L12 Pt3Pb [Pm-3m] | isotropic Eliashberg theory in PBEsol, with spin-orbit coupling | superconducting temperature by isotropic Eliashberg theory, with spin-orbit coupling: 0.0 K
barium cadmium arsenide Ba2CdAs2 [Cmc2_1, orthorhombic] | DFT (r2SCAN) | formation energy: -1.16 eV/atom
Rh2NbSn intermetallic [I4/mmm, tetragonal] | DFT (r2SCAN) (remark: the magnetic order is undecided) | largest atomic moment: 0.20 μB | magnetisation: 0.10 T | size of the spin polarisation at Fermi level: 21 % | lead of parallel spins over the best other order: 1 meV per magnetic atom
Mg3NiPd2Sn3 [I-4m2] | DFT (r2SCAN) | mean absorption of a small sphere in water from 700 to 1350 nm: 2.6 μm² per μm³ | mean absorption of a small sphere in water from 400 to 700 nm: 35.2 μm² per μm³
sodium copper antimonide NaCu4Sb2 [R-3m, rhombohedral] | DFT (r2SCAN) | density: 6.55 g/cm³ | energy above competing phases: 10 meV/atom | cohesive energy: 3.23 eV/atom | states at Fermi level: 0.24 per eV per atom
ordered Rb0.8K0.2F [I4/m, tetragonal] | DFT (r2SCAN) | density: 3.65 g/cm³ | cohesive energy: 3.70 eV/atom
thallium niobium oxide Tl3NbO4 [P-3, trigonal] | DFT (r2SCAN) | magnetic moment: 0.00 μB/atom
BaLa7Bi8 intermetallic [Pmmm, orthorhombic] | r²SCAN+rVV10 | formation energy: -1.24 eV/atom
Sb3AsO6 [P2_1, monoclinic] | r²SCAN+rVV10 | volume: 16.2 Å³/atom
Ca2Pb(TeO3)3 [P2_1/c, monoclinic] | r²SCAN+rVV10 | change of the mean refractive index with pressure: 34.23 10⁻³ per GPa | largest stress-optic coefficient: 18.09 per TPa | largest acousto-optic figure of merit for longitudinal sound: 70.4 10⁻¹⁵ s³/kg | largest Brillouin figure n⁷p²/ρv: 833.5 10⁻⁹ m² s/kg
PdGeSe [Pca2_1, orthorhombic] | r²SCAN+rVV10 | computed band gap: 0.00 eV
Na4Mg5Se5Cl4 [Pmmn] | a symmetry test for piezoelectricity | largest harvesting figure e31,f²/ε: 0.0 GPa | hydrostatic piezoelectric coefficient: 0.0 pC/N | largest piezoelectric shear coefficient: 0.0 pC/N | largest coupling of a shear thickness vibration: 0.0 %
cesium tin chloride Cs3Sn2Cl7 [I4/mmm, tetragonal] | hybrid DFT (HSE06) | computed band gap: 1.73 eV
lithium thorium molybdenum nitride Li2ThMoN4 [I-42m, tetragonal] | DFT (r2SCAN) | volume: 12.1 Å³/atom
barium zirconium tin oxide BaZr2SnO6 [R3m, rhombohedral] | DD-RSH-CAM with spin-orbit coupling | computed band gap: 4.62 eV
titanium molybdenum boride TiMoB4 [Cmcm, orthorhombic] | DFT (r2SCAN) | volume: 8.6 Å³/atom
NiHfS2 [P63mc], temperature: 600, doping: 21 | a relaxation time of 10 fs in r²SCAN | peak power factor with electrons at 600 K for 10 fs: 68.9 μW/(cm K²) | peak power factor with holes at 600 K for 10 fs: 12.2 μW/(cm K²)
YTh2 intermetallic [I4/mmm, tetragonal] | DFT (r2SCAN) | formation energy: 0.05 eV/atom
scandium iridium germanide ScIrGe [Pnma, orthorhombic] | DFT (r2SCAN) | formation energy: -1.03 eV/atom
Na3Sb(AsF6)2F6 [P312] | DFT (r2SCAN) | largest coupling of a longitudinal thickness vibration: 0.3 % | largest longitudinal piezoelectric strain coefficient: 9.4 pC/N | largest longitudinal piezoelectric stress coefficient: 0.06 C/m² | largest transverse coefficient e31,f of a clamped film: 0.22 C/m² | largest longitudinal piezoelectric voltage coefficient: 260.0 mV m/N | largest harvesting figure e31,f²/ε: 1.4 GPa
ordered Cd0.5Zn0.5SiAs2 [I-4, tetragonal] | HSE06 with spin-orbit coupling | computed band gap: 1.69 eV
ytterbium germanide Yb2Ge [Fm-3m, cubic] | DFT (r2SCAN) | formation energy: -0.68 eV/atom
WO2I2 [Imm2] | r²SCAN+rVV10 | magnetic moment: 0.00 μB/atom
SbSeI [P3m1, trigonal] | r²SCAN+rVV10 | computed least direct gap: 1.42 eV